Calculated properties

Bi(N3)3 (#2) | r2SCAN+D4 | shear modulus: 13 GPa | Young's modulus: 34 GPa
V5Ge3C (#193) | r2SCAN meta-GGA | energy of formation: -0.5 eV/atom
La2UTc2 intermetallic (#15), (1 1 1) facet | r2SCAN+rVV10 | surface energy: 1.3 J/m2
FeB-type MnB, (1 0 2) facet | r2SCAN meta-GGA | surface energy: 2.9 J/m2
GeMo2O8 (#13), (0 1 0) facet | r2SCAN meta-GGA | ionization energy: 8.9 eV
L12-ordered CoPt3 | r2SCAN+rVV10 | shear modulus: 103 GPa | Young's modulus: 272 GPa
LaAg2Sb2 (Cmcm) | r2SCAN+rVV10 | shear modulus: 31 GPa | Young's modulus: 80 GPa
bismuth magnesium telluride (Bi2MgTe4) (#166) | HSE06 hybrid DFT | calculated band gap: 1.2 eV